crystal; case; functional; remark; result
polar orthorhombic (Pca21) ZrO2 with Lu on 12.5% of the cation sites and Nb on 12.5% of the cation sites; stress-free, one quasi-random Zr24Lu4Nb4O64 cell, single domain, axis 1 the long one and 3 along the polarization as counted from fluorite; r2SCAN; not checked against measurements; "elastic constant C11 302 GPa; elastic constant C22 363 GPa; elastic constant C33 359 GPa; elastic constant C23 115 GPa; elastic constant C13 83 GPa; elastic constant C12 110 GPa"
gaseous Mg(SiH3)Cl; name: chloro(silyl)magnesium; ωB97X-D3(BJ); -; "Hirshfeld charge on the Mg atom 0.58 e; Hirshfeld charge on the silyl ligand -0.20 e; Hirshfeld charge on the Cl atom -0.38 e"
reactant-complex minimum on the gas-phase potential energy surface for MoCl5 + Si(OH)(CH3)(OSiH3)2 → Mo(OSi(CH3)(OSiH3)2)Cl4 + HCl; "doublet; second reactant: a molecular model of a silanol beside a methyl; surface modeled: a low-k organosilicate"; PBE0-D3(BJ)//ωB97X-D3(BJ); not checked against measurements; enthalpy at 298 K relative to the separated reactants -70.7 kJ/mol
amorphous In-Ga-Zn oxide (In:Ga:Zn = 2:1:1); Zn atom (bonded to 4 O at 1.86 to 2.09 Å), defect-free, quenched sample 6; HSE06 on r²SCAN geometries; "such values missed their lab check; a learned potential made the glass"; quadrupole coupling C_Q of ⁶⁷Zn -39.3 MHz
gas-phase protolysis Ni(tmeda)Cl2 + HCOOH → Ni(tmeda)(HCOO)Cl + HCl; tmeda: tetramethylethylenediamine; PBE0-D3(BJ)//ωB97X-D3(BJ); "the same calculation in ωB97M-V missed its lab check on activation energies; the saddle lies below the separated products"; activation enthalpy at 298 K (from separated reactants, triplet path) 8.3 kJ/mol
bare Ru(0001); "band of the C-H stretch of CH3 bonded to Ru and Si (the 3rd highest in wavenumber of 3 such; one mode per cell) at the reacting site before the step Cl* + SiMe3* → SiMe3Cl (earlier: SiMe3Cl dissociates at its bond to Cl), 1.0 nm² cell"; r²SCAN+rVV10; such values missed their lab check in r2SCAN+rVV10; "harmonic wavenumber 2590 cm-1; anharmonic wavenumber (Morse estimate) 2460 cm-1; harmonic wavenumber with D in place of H 1892 cm-1"
non-crystalline In–Ga–Zn oxide with [In]:[Ga]:[Zn] = 2:2:1; "In atom (bonded to 5 O; 3.04 Å from the defect) at interstitial H (charge +1; as a hydroxyl; nearest metals Ga at 2.5 Å, Zn at 2.6 Å, In at 2.8 Å, In at 2.8 Å and In at 3.0 Å)"; r2SCAN; "such values missed their lab check, which had only other elements; a learned potential made the glass; the sign means little, as η is near 1"; "quadrupole coupling C_Q of ¹¹⁵In -111 MHz; field-gradient asymmetry η 0.95"
gaseous RuI2; name: ruthenium diiodide; binary-encounter-Bethe (BEB) theory on Hartree-Fock orbitals with an ωB97M-V threshold; "not checked against measurements; its ionization threshold is unsure; Hartree-Fock's electronic state may differ from DFT's"; "electron-impact ionization rate coefficient (Maxwellian electrons, kT = 2 eV) 7.7e-16 m³/s; electron-impact ionization rate coefficient (Maxwellian electrons, kT = 3 eV) 5.6e-15 m³/s; electron-impact ionization rate coefficient (Maxwellian electrons, kT = 5 eV) 3.1e-14 m³/s; electron-impact ionization rate coefficient (Maxwellian electrons, kT = 10 eV) 1.3e-13 m³/s"